{"compound": "rhombohedral Ca2Mg2Zn15", "space_group": "R-3m, no. 166", "method": "r2SCAN", "3d orbital population per Zn atom (occupied states)": 10, "Zn 3d-band center vs. E_F (occupied states) [eV]": -7.71}
{"compound": "rhombohedral caesium metaborate", "space_group": "R-3c, no. 167", "method": "r2SCAN", "ab-plane hole mass [m_0]": 13, "effective hole mass along the crystallographic c axis [m_0]": 12}
{"compound": "triclinic C10H3Br2Cl2IN2", "space_group": "P1, no. 1", "method": "r²SCAN+rVV10 shifted to the HSE06 gap", "long-wavelength limit of the optical refractive index n_∞": 1.89, "ε_∞": 3.59, "index of refraction at 589 nm": 1.96, "Δn (long-wavelength limit)": 0.139, "optical birefringence at 589 nm": 0.156, "Abbe number (ν_d)": 20}
{"compound": "orthorhombic Cr3AlB4", "space_group": "Pmmm, no. 47", "method": "r2SCAN", "highest spin moment in any atom-centred sphere [μB]": 1.53}